Simulation summary

formula, symmetry, case, method, remark, result
GaMg2PN4, Pmn21, "Ga antisite on the N site, site 4b at 0.22 0.81 0.09", r2SCAN with HSE06 band edges, further charges may be stable, full width at half maximum of the emission band at 300 K for hole capture at charge 0 0.52 eV
Cd4MgS5, R3m, "Cd monovacancy, site 3a at 0 0 0.8", r2SCAN+rVV10 with HSE06 band edges, further charges may be stable, photoluminescence linewidth at 300 K for recombination of a conduction-band electron with the defect in charge state -1 0.38 eV
YVO4, I41/amd, F on O's site, HSE06 hybrid DFT, further charges may be stable, full width at half maximum of the emission band at 300 K for hole capture at charge 0 0.79 eV
Te2O3F2, P-1, "C incorporated on the O sublattice, site 2i at 0.01 0.87 0.7", r2SCAN+rVV10 with HSE06 band edges, further charges may be stable, photoluminescence linewidth at 300 K for recombination of a conduction-band electron with the defect in charge state -1 0.69 eV